DFT results

According to r2SCAN+rVV10, In2SnO5 (#1) has a ΔEf of -1.89 eV/atom.

At the PBEsol level, TcMn6Os (#187) shows an average volume per atom of 11.3 A^3/atom.

Experiment gives La2CuO4 (I4/mmm) a Néel temperature of 325 K (K2NiF4 type). According to HSE06 fit to orders, Monte Carlo, T-La2CuO4 (I4/mmm) (transition: Néel) has a T_N (HSE06, fit to magnetic configurations) of 218 K.

According to r2SCAN+rVV10, Ag2CuO(SeO3) (P-1) has a calculated density of 6.14 g cm⁻³, a decomposition energy ΔEd (compound minus competing phases) of 95 meV atom⁻¹, a cohesive energy of 3.62 eV/atom and a D(EF) of 0.11 per eV per atom.

According to r2SCAN, TaFeSi2 (#64) (no spin) has a calculated density of 9.46 g cm⁻³, a cohesive energy of 5.92 eV/atom and a D(EF) of 0.512 per eV per atom.

At the r2SCAN level, Cu3Os4O12 (#204) shows a ΔEf of -0.97 eV/atom.

According to r2SCAN, the (11-1) K2Se2O7 surface (#5) has a surface energy of 0.15 J m-2.

According to r2SCAN, Co4Ge (#87) has a shear modulus of 74 GPa and a Young's modulus (Y) of 194 GPa.

According to r2SCAN, BaZrSnO5 (R-3m) has a ΔEf of -2.90 eV/atom.

At the r2SCAN+U level, CaBiFeO4 (#62) shows a net magnetic moment μ of 0.00 Bohr magnetons per atom.

At the r2SCAN level, Co6Ag3C (#69) shows a ΔEf of 0.49 eV/atom.

At the r2SCAN+U level, HgMnF4 (#109) shows a calculated density of 6.21 g cm⁻³ and a decomposition energy ΔEd (compound minus competing phases) of 46 meV atom⁻¹.

According to r2SCAN+rVV10, Fr5InTe4 (#23) has an average volume per atom of 56.8 A^3/atom.

According to r2SCAN, Ti2Co2NiCuIn2 (#115) has a net magnetic moment μ of 0.35 Bohr magnetons per atom.

At the PET-MAD, harmonic, on a structure that the potential relaxed and DFT didn't level, Ag4CoS3 (#7) shows a wavenumber of the lowest-lying q = 0 optical phonon computed with an ML potential (negative for an unstable mode) of 9 1/cm, an ω_max(Γ) (MLIP, no LO-TO splitting) of 413 1/cm, a lowest phonon frequency at cell-doubling wavevectors from a machine-learning potential (negative if imaginary) of -15 1/cm, a largest imaginary phonon frequency from a machine-learning potential (given as negative, 0 if none) of -15 1/cm and a MLIP maximum phonon frequency of 413 1/cm.

At the r2SCAN+U level, NiV2Cl6 (#12) shows a ΔEf of -1.42 eV/atom.

At the r2SCAN level, Rh5Pt (#65) shows a ΔEf of -0.02 eV/atom.

According to r2SCAN, the (211) CoGa4Al surface (#140) (no spin) has a WF of 4.32 eV.

According to r2SCAN+rVV10, V4Sb5 (#51) has an average volume per atom of 22.0 A^3/atom.

According to r2SCAN+rVV10, Ni2Ir2S5 (#8) has a net magnetic moment μ of 0.00 Bohr magnetons per atom.

According to HSE06, CsFeO2 (Pbca) has a calculated bandgap energy of 4.83 eV.

According to PBEsol, Co3Ni3C (#164) has a ΔEf of 0.09 eV/atom.

According to r2SCAN, VMnC (Pmn21) has a bulk modulus K of 152 GPa.

According to r2SCAN, Li2MnN2 (#137) (remark: the magnetic order is undecided) has a net magnetic moment μ of 0.00 Bohr magnetons per atom.